DFT results

Formula & Space group & System & Functional & Remark & Result \\
\hline
PtHg$_4$ & Im$\bar{3}$m, #229 & - & r²SCAN & - & net magnetization 0.00 μB/atom \\
LaN2Sc & R-3m, No. 166 & - & HSE & - & formation energy per atom -1.52 eV atom⁻¹ \\
Bi$_2$SF$_4$ & R3m, #160 & - & r2SCAN+rVV10 & - & ρ 8.10 g cm⁻³; energy relative to the most stable decomposition products 60 meV per atom; cohesive energy of the solid 3.73 eV atom⁻¹ \\
LaLuWB$_6$ & Pbam, #55 & - & HSE & - & calculated band gap 0.00 eV \\
TaOBr3 & C2/m & - & the Bethe-Salpeter equation for an X-ray absorption spectrum (on r2SCAN's bands) & - & O K-edge XANES first-peak cross section (BSE) 3.16 Mb \\
CsInTe2 & I4/mcm & - & r2SCAN+rVV10 & - & bulk modulus 19 GPa \\
LiAl2O4H & R-3m & - & r²SCAN & - & electronic part of the relative permittivity (ε$_{el}$) 2.88; min. optical phonon freq. (Γ point) -38 cm^-1; highest zone-centre vibrational frequency including the LO shift 2006 cm^-1 \\
Y$_2$SnS$_5$(010) & Imm2, #44 & - & r²SCAN & - & surface energy γ 0.12 J/m² \\
MgFeP2O7 & P-1 & - & r2SCAN+U, with HSE06's ε∞ & - & ε(0) 7.1 \\
LiIn$_2$S$_4$ & Fd$\bar{3}$m, #227 & - & r2SCAN+rVV10 & - & spin polarization of the current (negative for minority spin) -97 %; root mean square Fermi velocity 2.00 10⁵ m/s; smallest principal plasma frequency 1.57 eV; resistivity × mean free path (ρλ) 43.1 10⁻¹⁶ Ω m²; ρλ along the best axis 43.1 10⁻¹⁶ Ω m²; product of bulk resistivity and mean free path along the least favourable axis 43.1 10⁻¹⁶ Ω m² \\
platinous sulfide(120) & P4$_2$/m, #84 & - & r²SCAN & may be polar & surface energy γ 1.17 J/m² \\
Ir2Ga3 & P-4c2 & start: r²SCAN & G0W0@r2SCAN & - & G0W0 quasiparticle lifetime of electrons 2 eV above the Fermi level 11.8 fs; G0W0 electron inelastic scattering length at 2 eV 5.0 nm; G0W0 quasiparticle lifetime of holes 2 eV below the Fermi level 4.7 fs; inelastic scattering length of holes at 2 eV in the G0W0 approximation 0.6 nm; G0W0 electron inelastic scattering length at 5 eV 1.9 nm \\